Simulation summary

OFR2 run on MgCaNa2Br6 [R3, rhombohedral] finished: CBM effective mass = 0.34 mₑ
N12 run on HgCd4S4Se [R3m, rhombohedral] finished: CBM effective mass = 0.09 mₑ
rev-vdW-DF2 run on HfZr2S6 [P-31m] (remark: doubtful) finished: CBM effective mass = 0.59 mₑ
DFT (r2SCAN) run on Ag2InBSe4 [I-4] finished: CBM effective mass = 0.11 mₑ